With hybrid DFT (HSE06), we obtain for antisite As on the In sublattice (As_{In}) in CuAu-I ordered In0.5Ga0.5As (space group No. 115) (chemically ordered alloy, most stable configuration at every charge state) (remark: not checked against measurements) a lowest eigenvalue of the elastic dipole tensor in charge state +1, with the Fermi level at the VBM (positive for lattice expansion) of -2.4 eV, an intermediate principal value of the elastic dipole tensor (positive = expansive) for charge state +1, Fermi level at the VBM of 0.2 eV and a highest principal component of the elastic dipole tensor, P_max (charge state +1, Fermi level at the valence band maximum, positive for expansion of the host) of 0.2 eV.
With PBE0-D3(BJ)//ωB97X-D3(BJ), we obtain for electron-impact ion-pair formation from gas-phase CuI2 giving CuI⁺ and I⁻ (remark: not checked against measurements; the double hybrid and the other functionals disagree) a thermochemical reaction threshold ΔE(0 K) of 7.74 eV.
Calculations on S at the Σ13 (510)[001] symmetric tilt grain boundary in fcc Cu (one solute atom per 0.98 nm²) with DFT (r2SCAN) (remark: not checked against measurements) yield a free surface segregation energy E_seg (bulk Cu substitutional reference, most stable site on either fracture surface, exothermic negative) of -2.79 eV.
With hybrid DFT (HSE06), we obtain for Li at the Zn position (Li_{Zn}) in monoclinic indium gallium zinc oxide (InGaZnO4) (space group No. 10) (Ga and Zn ordered in rows, charge +1, spin 1, about C1 symmetry, nucleus: In with 6 O at 2.15 to 2.26 Å, 3.09 Å from the atom with the most spin) an e²Qq/h of ¹¹⁵In of 203 MHz, a η of 0.48, a spin-up minus spin-down electron count in the atom's Voronoi cell of -0.003 electrons, a Ns↑ − Ns↓ in the atom's PAW sphere of -0.002 electrons and a p-projected spin magnetization within the atom's PAW sphere of -0.002 electrons.